- vanadium niobium oxide (VNbO4) (I41md), (110) slab, 7.0 Å thick film: r2SCAN+rVV10 (remark: doubtful: it includes the strain energy of another functional's geometry) surface energy σ 1.38 J/m²
- InAl3P4 (P3m1), (11-20) surface, 4.0 Å film: DFT (PBE) ionization potential 5.87 eV
- Nb2S3Te (Pmn21), neutral niobium vacancy (5-fold site), 24-site supercell: r2SCAN meta-GGA density of states within about 0.4 eV of the Fermi energy 0.431 states/eV per atom
- Cs2InAlBrCl5 (I4mm): HSE06 hybrid DFT calculated bandgap energy 3.25 eV